Q: What does HSEsol give for the (10-10) surface of Y4PdZn2Al (R-3m) (t_film = 7.2 Å)?
A: The work function is 3.27 eV.

Task: estimate the HSE06 result for the (100) surface of TaPd3 (P21/m) (9.5 Å film).
Answer: work function 4.75 eV

Task: estimate the PBEsol result for the (11-20) surface of MgScCu2Ga2 (P-3m1) (10.6 Å film).
Answer: work function 4.23 eV

Task: estimate the r²SCAN result for the (10-10) surface of La3Pd2NiSn3 (P-62m) (t_film = 6.6 Å).
Answer: work function 2.59 eV

Q: What does HISS give for the (110) surface of La3Pd2Au3 (Cmcm) (t_film = 7.7 Å)?
A: The work function is 3.17 eV.

Q: What does rev-vdW-DF2 give for a thin (11-20)-oriented layer of titanium monoselenide (~8 Å thick, outermost Se replaced by Te)?
A: The work function is 4.16 eV.

Q: What does HSE06 give for a thin (001)-oriented layer of silver ferrite (thickness t ≈ 10 Å (ordered-cell indices), Cu substitution at the outermost Ag sites) (remark: doubtful)?
A: The work function is 4.96 eV.

Task: estimate the PBEsol result for the (110) surface of NbIr4Al5 (P4/mmm) (6.3 Å film).
Answer: work function 4.87 eV

Task: estimate the HSE06 result for the (110) surface of Hf3MnIr2 (P4/mmm) (t_film = 9.2 Å).
Answer: work function 4.08 eV

Task: estimate the HSE06 result for the (110) surface of Ca3MgAg2 (P4/mmm) (t_film = 10.3 Å).
Answer: work function 2.75 eV

Task: estimate the PBEsol result for the (100) surface of YCo2Ge2 (I4/mmm) (t_film = 3.9 Å).
Answer: work function 4.32 eV

Task: estimate the r²SCAN result for the (0001) surface of Pt3Au2 (R-3m) (11.6 Å film).
Answer: work function 5.97 eV

Q: What does r2SCAN+D3(BJ) give for the (010) surface of Sc3As2 (Pnma) (t_film = 5.8 Å)?
A: The work function is 3.58 eV.

Task: estimate the HISS result for the (100) surface of SrRuPF (P4/nmm) (t_film = 8.0 Å).
Answer: work function 3.43 eV

Task: estimate the optB88-vdW result for the (010) surface of AgAu3Sn (C2/c) (14.8 Å film).
Answer: work function 4.77 eV

Task: estimate the LDA result for the (001) surface of Ti3Nb2C4 (C2/m) (t_film = 13.1 Å).
Answer: work function 3.19 eV